Computed values

Crystal & Space group & Method & Remark & Formation energy from the elements [eV atom⁻¹] & measured \\
\hline
Mg5CdTeS2Se3 & Pmm2 & PBEsol+D3(BJ) & - & -1.15 & - \\
Cu$_{4}$Hg$_{2}$SiGeS$_{8}$ & Pm & DFT-LDA & - & -0.58 & - \\
HgZnSeTe & P3m1 & DFT-LDA & doubtful: it includes the strain energy of another functional's geometry & -0.29 & - \\
strontium zinc gallium silicide (SrZn$_{2}$GaSi) & I4mm & TM & - & -0.37 & - \\
HfTi2ZrO8 & Imm2 & HSE06 hybrid DFT & - & -3.43 & - \\
ZrSiC$_{2}$ & Cm & DFT (PBEsol) & - & -0.07 & - \\
Y-Rh-Zn compound Y$_{3}$RhZn$_{2}$ & P4/mmm & vdW-DF3-opt1 & - & -0.56 & - \\
VWS4 & Amm2 & HSE06+D3(BJ) & doubtful & -1.08 & - \\
In$_{6}$P$_{5}$As & C222 & vdW-DF2 & doubtful: it includes the strain energy of another functional's geometry & -0.18 & - \\
Mo2CuB2 & Immm & DFT-LDA & doubtful: it includes the strain energy of another functional's geometry & -0.32 & - \\
BaPO$_{3}$ & Fm$\bar{3}$m & DFT (PBEsol) & - & -2.06 & - \\
Ta-Mn-Ir-Rh compound Ta$_{2}$Mn$_{2}$Ir$_{3}$Rh & Fmmm & DFT-LDA & doubtful: it includes the strain energy of another functional's geometry & -0.37 & - \\
Rb$_{4}$PI & R$\bar{3}$m & r2SCAN meta-GGA & - & -0.79 & - \\
titanium niobium vanadium nitride (Ti$_{2}$NbV$_{3}$N$_{6}$) & R3 & PET-OMat-S (machine-learned potential) & - & -1.17 & - \\
scandium indium aluminum nitride (Sc$_{2}$In$_{2}$Al$_{3}$N$_{7}$) & R3m & DFT-LDA & doubtful: it includes the strain energy of another functional's geometry & -1.28 & - \\
Co-Sn compound CoSn & P2$_{1}$/m & AM05 & doubtful: it includes the strain energy of another functional's geometry & -0.02 & CoSn (P6/mmm): formation enthalpy = -30.1 kJ/mol (298 K) \\
Ba-Pt-Al compound BaPt$_{4}$Al & F$\bar{4}$3m & SCAN+rVV10 & - & -0.55 & - \\
HfTiN$_{2}$Br$_{2}$ & P2/m & HSE06+D3(BJ) & - & -1.77 & - \\
Sn4GeSi3 & Pmm2 & r2SCAN meta-GGA & - & 0.13 & - \\
zinc hafnium sulfide (ZnHfS$_{3}$) & R$\bar{3}$c & r2SCAN meta-GGA & - & -1.33 & - \\
gadolinium scandium oxide (GdScO$_{2}$) & R$\bar{3}$m & r2SCAN meta-GGA & - & -3.08 & - \\
Ba-Pt compound BaPt$_{3}$ & R$\bar{3}$m & DFT-LDA & doubtful: it includes the strain energy of another functional's geometry & -0.52 & - \\
CsKBrI & R3m & SCAN+rVV10 & - & -2.00 & - \\
Au$_{2}$Bi$_{2}$O$_{2}$SSe & P4mm & r2SCAN+D3(BJ) & - & -0.60 & - \\